DFT results

* NbW3S3Se5 [Pm]: HSE12s density of states within about 0.4 eV of the Fermi level 0.189 states/eV per atom
* monoclinic Nb2TiMgO8 [C2], neutral oxygen monovacancy (V_O) (site 4 of 4), 24-atom cell, from the pure elements: DFT (PBEsol) formation energy 4.94 eV
* (010)-oriented orthorhombic RuTi3 surface [Immm], 13.3 Å film: DFT (r2SCAN) mean distance to the nearest neighbour 2.581 Å, distance between the film's outermost nuclei 11.27 Å, shortest distance between two atoms 2.515 Å
* Cs4O5At [I4], F substituting for O (site 2 of 2), 1 in 15: DFT (LDA) density of states within about 0.4 eV of the Fermi level 0.233 states/eV per atom
* paramelaconite (Cu4O3), chlorine on the oxygen site (Cl_O) (site 1 of 2), 1 in 12: rev-vdW-DF2 (remark: doubtful: it includes the strain energy of another functional's geometry) substitution energy 2.17 eV
* HfZr4MoN6 [P3m1], Pb substituting for Zr (site 1 of 4), 1 in 16: DFT (PBEsol) density of states within about 0.4 eV of the Fermi level 0.371 states/eV per atom
* (110)-oriented tetragonal In4IrSc5 surface [P4/mmm], 6.7 Å film: MACE-MPA-0 (machine-learned potential) surface energy 1.04 J/m2
* (10-10)-oriented trigonal PtB surface [P-3m1], 13.3 Å film: MS-B86bl (remark: doubtful) work function 5.34 eV
* hexagonal InNi2CoSb [P-6m2]: SevenNet-0 (machine-learned potential) formation energy -0.12 eV/atom
* triclinic Zn7MgSe2Te6 [P1]: hybrid DFT (HSE06) lattice constant a 4.293 Å, lattice constant b 7.446 Å, lattice constant c 14.86 Å
* orthorhombic ordered W0.8Mo0.2Si2 [Immm]: DFT (PBEsol) density of states within about 0.4 eV of the Fermi level 0.124 states/eV per atom
* triclinic As14In2Te19 [P1], far pair: HSE06+D3(BJ) (remark: doubtful) calculated widest gap near the Fermi level 0.278 eV, calculated gap between filled and empty levels 0.278 eV
* orthorhombic La4AsTe3 [Cmmm], bromine on the tellurium site (Br_Te) (site 2 of 2), 1 in 12: DFT (LDA) density of states within about 0.4 eV of the Fermi level 0.490 states/eV per atom
* tetragonal Zn2PtTa [P4mm]: PET-OMat-S (machine-learned potential) lowest optical phonon at the zone centre (negative if imaginary) 94.33 cm⁻¹
* SrMgNiGa [R3m], (11-20) surface, 4.2 Å film: HSE12s work function 3.22 eV
* orthorhombic Al4NP3 [Amm2], gallium on the aluminum site (Ga_Al) (next to 4 P), 1 in 24: BLYP (remark: doubtful: it includes the strain energy of another functional's geometry) substitution energy 0.92 eV